Calculated properties

Calculations on Ag adatom on a free-standing 1T-HfSe2 monolayer containing a single top-layer Se vacancy (saddle-point geometry for through-sheet diffusion) with r²SCAN+rVV10 yield a vertical displacement from the sheet midplane, upward positive of -0.29 angstrom, a q_Bader(Ag) of -0.46 e, a shortest silver–selenium distance of 2.61 angstrom, a shortest silver–hafnium distance of 2.61 angstrom and a sheet deformation energy of 0.96 eV.

Calculations on one Mo atom on unsupported 1T-PtSe2 monolayer with one missing Pt atom (saddle-point geometry for through-sheet diffusion) with r²SCAN+rVV10 yield a vertical displacement from the sheet midplane, upward positive of 2.29 angstrom, a q_Bader(Mo) of 0.98 e, a site-projected moment of Mo (Hirshfeld scheme) of 2.66 μ_B, a spin moment of the whole cell (N↑ − N↓) of 4 μ_B, a shortest molybdenum–selenium distance of 2.41 angstrom and a shortest molybdenum–platinum distance of 2.60 angstrom.

With r²SCAN+rVV10, we obtain for Cd/1H-WS2 monolayer with one upper-face S monovacancy (one Cd atom, no substrate) (as-landed position, atom supplied from below) (remark: this method missed its lab check) a vertical displacement from the sheet midplane, upward positive of -4.49 angstrom.

With r²SCAN+rVV10, we obtain for Cs/h-BN free-standing monolayer with a pentagon-heptagon grain boundary, tilt angle 21.8°, homoelemental B-B bonds (one Cs atom) (as-landed position, atom supplied from below) (remark: this method missed its lab check) a vertical displacement from the sheet midplane, upward positive of -2.71 angstrom.

With r²SCAN+rVV10, we obtain for Re/1H-WS2 monolayer with one upper-face S monovacancy (one Re atom, no substrate) (adsorbed from above) (remark: this method missed its lab check) a vertical displacement from the sheet midplane, upward positive of 1.88 angstrom.

With r²SCAN+rVV10, we obtain for one Fe atom on free-standing monolayer h-BN with a single N vacancy (where it lands from below) (remark: this method missed its lab check) a vertical displacement from the sheet midplane, upward positive of -1.39 angstrom.

Calculations on single Bi atom on free-standing monolayer 1H-WSe2 with a single W vacancy (at its energetically most favourable site) with r²SCAN+rVV10 yield a vertical displacement from the sheet midplane, upward positive of 0.00 angstrom, a q_Bader(Bi) of 1.08 e, a site-projected moment of Bi (Hirshfeld scheme) of 0.01 μ_B, a spin moment of the whole cell (N↑ − N↓) of 1 μ_B, a shortest bismuth–selenium distance of 2.74 angstrom and a shortest bismuth–tungsten distance of 3.27 angstrom.

Calculations on one Ag atom on free-standing monolayer 1H-MoS2 with one S vacancy in the upper face, at 4% biaxial tension (where it lands from below) with r²SCAN+rVV10 (remark: this method missed its lab check) yield a vertical displacement from the sheet midplane, upward positive of -3.14 angstrom.